Computed values

[DFT-PBEsol] monoclinic Ba₄CoNi₃Ga₈ [Cm, #8]: formation energy = -0.4 eV per atom